r²SCAN run on Y4RuAg (F-43m) finished: Drude plasma frequency = 1.15 eV, Fermi-surface rms average of vF = 1.02 ×10⁵ m/s, ρλ = 41.8 ×10⁻¹⁶ Ω m²
r²SCAN run on CrIr₂Ru (No. 123) finished: Drude plasma frequency = 6.96 eV, Fermi-surface rms average of vF = 6.01 ×10⁵ m/s, ρλ = 6.53 ×10⁻¹⁶ Ω m², minimum plasma frequency = 6.88 eV, highest plasma frequency ωp in any direction = 7.00 eV, product of resistivity and electron mean free path along the most favourable axis = 6.42 ×10⁻¹⁶ Ω m²
r²SCAN run on As₅Fe₁₂ (No. 155) finished: Drude plasma frequency = 1.52 eV, Fermi-surface rms average of vF = 1.72 ×10⁵ m/s, ρλ = 43.9 ×10⁻¹⁶ Ω m², minimum plasma frequency = 1.24 eV, highest plasma frequency ωp in any direction = 1.97 eV, product of resistivity and electron mean free path along the most favourable axis = 29.5 ×10⁻¹⁶ Ω m²
r²SCAN run on NiS₂Sr (No. 129) finished: Drude plasma frequency = 0.86 eV, Fermi-surface rms average of vF = 2.84 ×10⁵ m/s, ρλ = 201 ×10⁻¹⁶ Ω m², minimum plasma frequency = 0.19 eV, highest plasma frequency ωp in any direction = 1.05 eV, product of resistivity and electron mean free path along the most favourable axis = 137 ×10⁻¹⁶ Ω m²